Calculated properties

crystal, symmetry, system, functional, remark, result
Ca9 In4 N1, P1̄, "neutral calcium interstitial, 28-atom supercell, elemental reference states", DFT (r2SCAN), -, formation energy 1.04 eV
Pt9CuSn2, P4/mmm, "Ir substituting for Pt (site 4 of 4), 1 in 18", rev-vdW-DF2, -, density of states within about 0.4 eV of the Fermi level 0.773 states/eV per atom
CaPdNi3B, P6/mmm, "neutral Ca-on-Ni antisite, 36-atom cell", HISS, -, density of states within about 0.4 eV of the Fermi level 0.247 states/eV per atom
Ba2 La1 O6 Ru1, P1̄, "phosphorus atom occupying a ruthenium lattice site, 1 in every 4 substituted", MACE-MPA-0+D3(BJ) (machine-learned potential), not the ground state, substitution energy -3.28 eV
arsenopyrite-type RhSb₂, -, "(001)-oriented surface, thickness t = 6.0 Å", vdW-DF3-opt2, doubtful: it includes the strain energy of another functional's geometry, surface energy 0.83 J/m²
O8 Ti1 Zr3, Fmm2, "hafnium atom occupying a zirconium lattice site (4-fold site), 1 in every 6 substituted", SevenNet-l3i5 (machine-learned potential), -, substitution energy -0.61 eV
Al1 B5 Ga2 N8, Pm, "neutral missing boron atom (site 2 of 5), 32-atom supercell, elemental reference states", hybrid DFT (HSE06), doubtful: it includes the strain energy of another functional's geometry, formation energy 6.87 eV
La4YCu5, P4/mmm, "K substituting for La (14-fold site), 25% K", r2SCAN+rVV10, -, density of states within about 0.4 eV of the Fermi level 0.828 states/eV per atom
Pb1 Se2 Sn1, R3̄m, "(112̄0)-oriented surface, thickness t = 4.3 Å", DFT (r2SCAN), -, electron affinity 3.32 eV
Ag1 Ga3 Sr2 Zn4, C222, -, DFT-PBEsol, -, lattice constant a 6.176 Å; lattice constant b 6.179 Å; lattice constant c 10.48 Å
Au1 P1 Sr1, P6̄m2, "(112̄0)-oriented surface, thickness t = 6.4 Å", vdW-DF2, doubtful, work function 3.36 eV
Ga4 Mg1 Sr1, P6̄m2, "(112̄0)-oriented surface, thickness t = 11.0 Å", PET-OMat-S (machine-learned potential), -, surface energy 0.50 J/m²